Calculated properties

Task: estimate the DFT (PBEsol) result for a (0 1 0) slab of MgIn₂Sb (No. 8) (slab thickness = 6.2 Å).
Answer: mean distance to the nearest neighbour 2.913 Å, distance between the film's outermost nuclei 4.619 Å and shortest distance between two atoms 2.834 Å

Task: estimate the DFT (r2SCAN) result for a neutral fluorine interstitial (Fᵢ) in Sc₅GaN₆ (No. 164) (48-atom host supercell).
Answer: largest shift of a host atom 2.148 Å

Task: estimate the DFT (PBEsol) result for carbon substituting for phosphorus (C_{P}) in ordered Al₀.₂₅Ga₀.₇₅P (No. 111) (biaxial ε∥ = +2.4% on (001), doping level 1/16).
Answer: lattice constant a 5.576 Å, lattice constant c 5.204 Å, mean distance from the doped site to its 4 nearest neighbours 2.028 Å and change in volume per atom -2.275 %

Q: What does PBE+D3(BJ) give for a 2D sheet of Ga₆TeSe₃S₂ (No. 8) (3-layer)?
A: The cleavage energy is 0.3 J/m2.

Q: What does DFT (PBEsol) give for the (010) surface of CaMgC2N4 (C2/m) (6.9 Å film)?
A: The ionization energy is 5.0 eV.

Task: estimate the DFT (PBEsol) result for a neutral nitrogen interstitial (Nᵢ) in ordered W₀.₅Mo₀.₅Si₂ (No. 67) (36 atoms per supercell, pure elements as reference).
Answer: formation energy 2.7 eV

Task: estimate the r2SCAN+SOC result for a (112̄0) slab of ZrTa₂C₃ (No. 164) (slab thickness = 9.6 Å).
Answer: density of states within about 0.2 eV of the Fermi level 0.341 states/eV per atom

Task: estimate the PBE+D3 result for a 2D sheet of ordered InSe₀.₅S₀.₅ (No. 186) (2-layer).
Answer: computed smallest direct gap 1.209 eV

Task: estimate the DFT (PBE) result for a (112̄0) slab of GeSi₃C₃Sn (No. 156) (slab thickness = 6.8 Å).
Answer: surface energy 0.8 J/m2

Q: What does rev-vdW-DF2 give for a 2D sheet of PbBr₂ (No. 62) (1 layer thick) (remark: doubtful)?
A: The hole mass (harmonic mean over directions) is 2.088 m_e.

Task: estimate the DFT (PBE) result for ordered Sn₀.₂₅Si₀.₂₅Ge₀.₅ (No. 25).
Answer: lattice constant a 4.154 Å, lattice constant b 4.204 Å and lattice constant c 5.928 Å

Q: What does vdW-DF-cx give for a neutral As vacancy (next to 1 Al and 3 In) in In3AlAs4 (Pmm2) (32-atom cell, from the pure elements) (remark: doubtful: it includes the strain energy of another functional's geometry)?
A: The formation energy is 2.8 eV.

Task: estimate the DFT (LDA) result for gallium substituting for germanium (Ga_{Ge}) in ordered Sn₀.₈₇₅Ge₀.₁₂₅ (No. 215) (1/4 substitution) (remark: doubtful).
Answer: density of states within about 0.4 eV of the Fermi level 0.122 states/eV per atom

Task: estimate the DFT (PBEsol) result for a neutral Fe-on-Co antisite in MnFeCo3Ni3 (R-3m) (32-atom cell).
Answer: density of states within about 0.4 eV of the Fermi level 1.107 states/eV per atom, spin polarisation near the Fermi level -22.64 %, net spin moment of the cell 48.92 μB and largest spin moment on one atom 2.774 μB

Q: What does HSE06@PBE give for a (0 0 1) slab of Si (slab thickness 8.2 Å, H-passivated)?
A: The ionization energy is 5.5 eV.

Q: What does DFT (PBE) give for TaWCN (No. 25)?
A: The density of states within about 0.4 eV of the Fermi level is 0.099 states/eV per atom, the shear modulus (Hill average) is 257.0 GPa, the Young's modulus (Hill average) is 622.4 GPa and the Poisson's ratio (Hill average) is 0.211.

Q: What does DFT (LDA) give for CdZn5S3O3 (P3m1)?
A: The highest zone-centre vibration of the computed cell is 551.8 cm⁻¹ and the energy of mixing from CdZn5O6 and CdZn5S6 in the P3m1 structure is 104.0 meV/atom.

Q: What does DFT (LDA) give for VSeTe (No. 164)?
A: The largest spin moment on one atom is 0.730 μB.

Task: estimate the PBE+SOC result for a (1 1 1) slab of bcc Au (slab thickness = 8.4 Å).
Answer: density of states within about 0.2 eV of the Fermi level 0.398 states/eV per atom

Task: estimate the HSE06@PBE result for a neutral nitrogen interstitial (Nᵢ) in β-Si₃N₄ (28-atom host supercell) (remark: doubtful).
Answer: computed widest gap near the Fermi level 2.212 eV
Measurements on undoped Si3N4 (amorphous) find a band gap of 5.0 eV (298 K).

Task: estimate the EAM (force field) result for Co₃Ag (No. 221) (remark: doubtful: the cell and its end members may not have kept one structure).
Answer: energy of mixing from Ag and Co in the Fm-3m structure 176.7 meV/atom

Q: What does DFT (r2SCAN) give for the (11-20) surface of wurtzite MgTe (P63mc) (20.5 Å film)?
A: The electron affinity is 2.9 eV.

Task: estimate the DFT (PBE) result for ordered InP₀.₅Sb₀.₅ (No. 160).
Answer: formation energy -0.1 eV/atom

Task: estimate the DFT (PBE) result for a neutral niobium-site vacancy (V_{Nb}) (site 1 of 2) in ordered Ta₀.₂₅Nb₀.₇₅O₂ (No. 65) (24 atoms per supercell, pure elements as reference) (remark: doubtful: it includes the strain energy of another functional's geometry).
Answer: formation energy 1.2 eV

Q: What does WC give for SrAlInS₄ (No. 40) (remark: doubtful)?
A: The hole mass (harmonic mean over directions) is 0.950 m_e.

Task: estimate the DFT (PBE) result for Sn₄Bi₂Se₇ (No. 12).
Answer: lattice constant a 13.61 Å, lattice constant b 6.007 Å, lattice constant c 9.541 Å and β of the conventional cell 99.21 °

Q: What does LAK give for a 2D sheet of W₃S₄Se₂ (No. 8) (1 layer thick)?
A: The hole mass (harmonic mean over directions) is 0.439 m_e.

Task: estimate the mBJ result for NiSi₃P₄ (No. 121).
Answer: computed widest gap near the Fermi level 0.682 eV and computed gap between filled and empty levels 0.682 eV

Task: estimate the DFT (PBEsol) result for ordered SrTi₀.₅Zr₀.₅O₃ (No. 123).
Answer: volume 13 Å³/atom

Q: What does SCAN give for lead substituting for strontium (Pb_{Sr}) in cubic SrTiO₃ (1/8 substitution) (remark: doubtful: it includes the strain energy of another functional's geometry)?
A: The substitution energy is 4.9 eV.

Task: estimate the WC result for a (112̄0) slab of InAlSbBi (No. 160) (slab thickness = 9.2 Å).
Answer: electron affinity 3.9 eV

Task: estimate the DFT (LDA) result for a (101̄0) thin film of La (~10 Å thick).
Answer: work function 3.2 eV